DFT results

compound; system; functional; remark; result
N,F-codoped polar orthorhombic ZrO2 (Pca2_1) with N on 3.12% and F on 3.12% of the anion sites; stress-free, Zr32O60N2F2 cell, uniform polarization reversal with the polar and spacer layers swapping roles; r²SCAN+rVV10; not checked against measurements; "barrier height for polarization switching 66.6 meV per formula unit; reaction energy of polarization switching, E_final − E_initial, without dopant rearrangement 48.3 meV per formula unit; ferroelectric polarization Ps along c, half of the total reversal 2P_s 51.3 μC/cm²"
w-ZnO:Co with Co at 8.33% of cation sites; stress-free, one quasi-random Zn44Co4O48 cell, lowest unconstrained path found for polarization reversal in 48 formula units; DFT (PBEsol); "not checked against measurements; a structure has almost no gap, so the k-mesh may be too coarse"; barrier height for polarization switching 59.1 meV per formula unit
Ba/Ta co-substituted Pca2₁ Hf0.5Zr0.5O2 (Ba on 3.12% of cation sites, Ta on 6.25% of cation sites); stress-free, one quasi-random Zr15Hf14Ta2BaO64 cell, uniform polarization reversal with oxygen crossing the cation planes, through Pbcm; r2SCAN meta-GGA; not checked against measurements; "barrier height for polarization switching 140.9 meV per formula unit; reaction energy of polarization switching, E_final − E_initial, without dopant rearrangement -1.7 meV per formula unit; ferroelectric polarization Ps along c, half of the total reversal 2P_s 68.2 μC/cm²"
Hf-substituted wurtzite Al0.75Sc0.25N (cation-site fraction 6.25%) with compensating cation vacancies (cation-site fraction 2.08%); (0001) film at 0% biaxial strain, one quasi-random Al32Sc12Hf3N48 cell, lowest unconstrained path found for polarization reversal in 48 formula units; DFT (PBEsol); not checked against measurements; barrier height for polarization switching 52.5 meV per formula unit
Ce-alloyed polar Pca2₁ Hf0.5Zr0.5O2 with Ce on 12.5% of cation sites; (111) film at -2% biaxial strain, one quasi-random Hf14Zr14Ce4O64 cell, uniform polarization reversal with the polar and spacer layers swapping roles; DFT (PBEsol); not checked against measurements; "barrier height for polarization switching 21.4 meV per formula unit; reaction energy of polarization switching, E_final − E_initial, without dopant rearrangement 4.7 meV per formula unit; ferroelectric polarization Ps along c, half of the total reversal 2P_s 47.7 μC/cm²"
Nd-substituted polar orthorhombic ZrO2 with Nd on 6.25% of cation sites and 1.56% of the O sites vacant to compensate it; (001) film at -2% biaxial strain, one quasi-random Zr30Nd2O63 cell, lowest unconstrained path found for polarization reversal in 32 formula units; r2SCAN meta-GGA; not checked against measurements; barrier height for polarization switching 32.4 meV per formula unit
wurtzite AlN with Ca on 8.33% of the cation sites and Ti on 8.33% of the cation sites; (0001) film at +1% biaxial strain, one quasi-random Al40Ca4Ti4N48 cell, uniform polarization reversal through the layered hexagonal structure; DFT (PBEsol); not checked against measurements; "barrier height for polarization switching 254.5 meV per formula unit; reaction energy of polarization switching, E_final − E_initial, without dopant rearrangement 14.0 meV per formula unit; ferroelectric polarization Ps along c, half of the total reversal 2P_s 120.3 μC/cm²"
Mg-substituted polar orthorhombic Hf0.5Zr0.5O2 with Mg on 6.25% of cation sites and 3.12% of the O sites vacant to compensate it; (111) film at -2% biaxial strain, one quasi-random Hf15Zr15Mg2O62 cell, uniform polarization reversal with oxygen crossing the cation planes, through Pbcm; HSE06 on r²SCAN+rVV10 geometries; not checked against measurements; barrier height for polarization switching 165.7 meV per formula unit
polar orthorhombic (Pca21) HfO2 with La on 6.25% of the cation sites and H on 3.12% of the anion sites; stress-free, one quasi-random Hf30La2O62H2 cell, lowest unconstrained path found for polarization reversal in 32 formula units; DFT-LDA; not checked against measurements; barrier height for polarization switching 38.9 meV per formula unit
Er-substituted polar orthorhombic Hf0.5Zr0.5O2 with Er on 6.25% of cation sites and 1.56% of the O sites vacant to compensate it; (111) film at +2% biaxial strain, one quasi-random Hf15Zr15Er2O63 cell, uniform polarization reversal with the polar and spacer layers swapping roles; DFT (PBEsol); not checked against measurements; "barrier height for polarization switching 26.7 meV per formula unit; reaction energy of polarization switching, E_final − E_initial, without dopant rearrangement 8.2 meV per formula unit; ferroelectric polarization Ps along c, half of the total reversal 2P_s 43.5 μC/cm²"
Zr-substituted wurtzite Al0.75Sc0.25N (cation-site fraction 6.25%) with compensating cation vacancies (cation-site fraction 2.08%); (0001) film at +1% biaxial strain, one quasi-random Al32Sc12Zr3N48 cell, uniform polarization reversal through the layered hexagonal structure; DFT-LDA; not checked against measurements; "barrier height for polarization switching 106.3 meV per formula unit; reaction energy of polarization switching, E_final − E_initial, without dopant rearrangement 9.0 meV per formula unit; ferroelectric polarization Ps along c, half of the total reversal 2P_s 91.0 μC/cm²"
Ti-alloyed polar Pca2₁ Hf0.25Zr0.75O2 with Ti on 3.12% of cation sites; stress-free, one quasi-random Zr24Hf7TiO64 cell, uniform polarization reversal with oxygen crossing the cation planes, through Pbcm; DFT-LDA; not checked against measurements; "barrier height for polarization switching 132.3 meV per formula unit; reaction energy of polarization switching, E_final − E_initial, without dopant rearrangement 0.1 meV per formula unit; ferroelectric polarization Ps along c, half of the total reversal 2P_s 66.6 μC/cm²"
Hf-substituted wurtzite Zn0.67Mg0.33O (cation-site fraction 4.17%) with compensating cation vacancies (cation-site fraction 4.17%); stress-free, one quasi-random Zn28Mg16Hf2O48 cell, lowest unconstrained path found for polarization reversal in 48 formula units; HSE06 on r²SCAN+rVV10 geometries; not checked against measurements; barrier height for polarization switching 22.7 meV per formula unit
Ge/Sn co-substituted Pca2₁ ZrO2 (Ge on 3.12% of cation sites, Sn on 3.12% of cation sites); stress-free, one quasi-random Zr30GeSnO64 cell, uniform polarization reversal through the tetragonal structure; HSE06 on r²SCAN+rVV10 geometries; not checked against measurements; barrier height for polarization switching 23.3 meV per formula unit
wurtzite AlN with Sr on 12.5% of the cation sites and Sn on 12.5% of the cation sites; stress-free, one quasi-random Al36Sr6Sn6N48 cell, lowest unconstrained path found for polarization reversal in 48 formula units; HSE06 on r²SCAN+rVV10 geometries; not checked against measurements; barrier height for polarization switching 65.0 meV per formula unit
polar orthorhombic (Pca21) HfO2 with Ce on 6.25% of the cation sites; (001) film at +1% biaxial strain, one quasi-random Hf30Ce2O64 cell, uniform polarization reversal through the tetragonal structure; r²SCAN+rVV10; "not checked against measurements; the tetragonal structure is distorted"; "barrier height for polarization switching 76.3 meV per formula unit; reaction energy of polarization switching, E_final − E_initial, without dopant rearrangement 3.3 meV per formula unit; ferroelectric polarization Ps along c, half of the total reversal 2P_s 48.4 μC/cm²"
polar orthorhombic (Pca21) Hf0.5Zr0.5O2 with Sc on 3.12% of the cation sites and F on 1.56% of the anion sites; stress-free, one quasi-random Zr16Hf15ScO63F cell, uniform polarization reversal through the tetragonal structure; DFT-LDA; not checked against measurements; "barrier height for polarization switching 57.8 meV per formula unit; reaction energy of polarization switching, E_final − E_initial, without dopant rearrangement 4.5 meV per formula unit; ferroelectric polarization Ps along c, half of the total reversal 2P_s 55.2 μC/cm²"
ZrO2 in the polar orthorhombic Pca2_1 structure with S substituted on 6.25% of the anion sites; stress-free, Zr32O60S4 cell, uniform polarization reversal through the tetragonal structure; r²SCAN+rVV10; "not checked against measurements; the tetragonal structure is distorted"; "barrier height for polarization switching 110.6 meV per formula unit; reaction energy of polarization switching, E_final − E_initial, without dopant rearrangement 0.0 meV per formula unit; ferroelectric polarization Ps along c, half of the total reversal 2P_s 65.4 μC/cm²"
wurtzite AlN with B on 4.17% of the cation sites and Gd on 4.17% of the cation sites; stress-free, one quasi-random Al44B2Gd2N48 cell, uniform polarization reversal through the layered hexagonal structure; r²SCAN+rVV10; not checked against measurements; "barrier height for polarization switching 273.7 meV per formula unit; reaction energy of polarization switching, E_final − E_initial, without dopant rearrangement -7.2 meV per formula unit"
Hf0.5Zr0.5O2 in the polar orthorhombic Pca2_1 structure with S substituted on 1.56% of the anion sites; stress-free, one quasi-random Hf16Zr16O63S cell, lowest unconstrained path found for polarization reversal in 32 formula units; HSE06 on r²SCAN+rVV10 geometries; not checked against measurements; barrier height for polarization switching 49.4 meV per formula unit
Zn/W co-substituted Pca2₁ Hf0.5Zr0.5O2 (Zn on 6.25% of cation sites, W on 6.25% of cation sites); stress-free, one quasi-random Hf14Zr14Zn2W2O64 cell, uniform polarization reversal with the polar and spacer layers swapping roles; DFT (PBEsol); "not checked against measurements; another path to the same state is lower"; barrier height for polarization switching 72.1 meV per formula unit
polar orthorhombic (Pca21) HfO2 with Al on 3.12% of the cation sites and H on 1.56% of the anion sites; stress-free, one quasi-random Hf31AlO63H cell, uniform polarization reversal with the polar and spacer layers swapping roles; DFT-LDA; "not checked against measurements; another path to the same state is lower"; barrier height for polarization switching 134.1 meV per formula unit
Ca/Mo co-substituted Pca2₁ ZrO2 (Ca on 6.25% of cation sites, Mo on 6.25% of cation sites); stress-free, one quasi-random Zr28Ca2Mo2O64 cell, uniform polarization reversal with the polar and spacer layers swapping roles; r2SCAN meta-GGA; not checked against measurements; "barrier height for polarization switching 17.6 meV per formula unit; reaction energy of polarization switching, E_final − E_initial, without dopant rearrangement -3.2 meV per formula unit; ferroelectric polarization Ps along c, half of the total reversal 2P_s 49.3 μC/cm²"
Ba/Ta co-substituted Pca2₁ Hf0.5Zr0.5O2 (Ba on 6.25% of cation sites, Ta on 12.5% of cation sites); stress-free, one quasi-random Hf13Zr13Ta4Ba2O64 cell, lowest unconstrained path found for polarization reversal in 32 formula units; r²SCAN+rVV10; "not checked against measurements; the saddle is unconfirmed"; barrier height for polarization switching 17.4 meV per formula unit
Ti-alloyed polar Pca2₁ ZrO2 with Ti on 12.5% of cation sites; (111) film at +2% biaxial strain, one quasi-random Zr28Ti4O64 cell, lowest unconstrained path found for polarization reversal in 32 formula units; r²SCAN+rVV10; "not checked against measurements; the polar phase is strongly distorted"; barrier height for polarization switching 2.4 meV per formula unit
Y/P co-substituted Pca2₁ HfO2 (Y on 3.12% of cation sites, P on 3.12% of cation sites); stress-free, one quasi-random Hf30YPO64 cell, uniform polarization reversal with oxygen crossing the cation planes, through Pbcm; DFT (PBEsol); not checked against measurements; "barrier height for polarization switching 171.4 meV per formula unit; reaction energy of polarization switching, E_final − E_initial, without dopant rearrangement 3.2 meV per formula unit; ferroelectric polarization Ps along c, half of the total reversal 2P_s 74.0 μC/cm²"
Si/Ce co-substituted Pca2₁ HfO2 (Si on 3.12% of cation sites, Ce on 3.12% of cation sites); stress-free, one quasi-random Hf30SiCeO64 cell, uniform polarization reversal with the polar and spacer layers swapping roles; r²SCAN+rVV10; "not checked against measurements; another path to the same state is lower"; barrier height for polarization switching 63.3 meV per formula unit
In-substituted polar orthorhombic ZrO2 with In on 6.25% of cation sites and 1.56% of the O sites vacant to compensate it; (111) film at 0% biaxial strain, one quasi-random Zr30In2O63 cell, uniform polarization reversal with the polar and spacer layers swapping roles; DFT-LDA; not checked against measurements; "barrier height for polarization switching 33.3 meV per formula unit; reaction energy of polarization switching, E_final − E_initial, without dopant rearrangement 11.8 meV per formula unit; ferroelectric polarization Ps along c, half of the total reversal 2P_s 52.0 μC/cm²"
(C, O)-codoped wurtzite AlN (4.17% and 4.17% of anion sites, respectively); stress-free, Al48C2N44O2 cell, uniform polarization reversal through the layered hexagonal structure; DFT-LDA; not checked against measurements; "barrier height for polarization switching 174.7 meV per formula unit; reaction energy of polarization switching, E_final − E_initial, without dopant rearrangement 0.0 meV per formula unit; ferroelectric polarization Ps along c, half of the total reversal 2P_s 134.7 μC/cm²"
Zr-substituted wurtzite ZnO (cation-site fraction 2.08%) with compensating cation vacancies (cation-site fraction 2.08%); stress-free, one quasi-random Zn46ZrO48 cell, lowest unconstrained path found for polarization reversal in 48 formula units; r²SCAN+rVV10; not checked against measurements; barrier height for polarization switching 56.1 meV per formula unit
polar orthorhombic (Pca21) Hf0.5Zr0.5O2 with Ge on 3.12% of the cation sites and Ce on 3.12% of the cation sites; stress-free, one quasi-random Hf15Zr15GeCeO64 cell, uniform polarization reversal through the tetragonal structure; HSE06 on r²SCAN+rVV10 geometries; not checked against measurements; barrier height for polarization switching 28.5 meV per formula unit
Be and Hf co-doped wurtzite GaN (12.5% and 12.5% of cation sites, respectively); stress-free, one quasi-random Ga36Be6Hf6N48 cell, lowest unconstrained path found for polarization reversal in 48 formula units; r²SCAN+rVV10; not checked against measurements; barrier height for polarization switching 90.5 meV per formula unit